Crystal & Symmetry & System & Functional & Remark & Result \\
\hline
monoclinic HfO$_{2}$ & P2$_{1}$/c & iridium interstitial defect, net spin 0 μB at charge +3 and 1 μB at charge +2 & DD-r2SCAN & a lower electronic state was found; the host also self-traps holes; such barriers missed their lab check, and real ones can be far lower & Marcus barrier for hole capture in charge state +2 0.00 eV \\
alpha-quartz O$_{2}$Si & - & aluminum incorporated on the silicon sublattice, net spin 1 μB at charge 0 and 0 μB at charge -1 & DD-r2SCAN & the carrier changes its orbital on the way; such barriers missed their lab check, and real ones can be far lower & Marcus barrier for hole capture in charge state -1 0.30 eV \\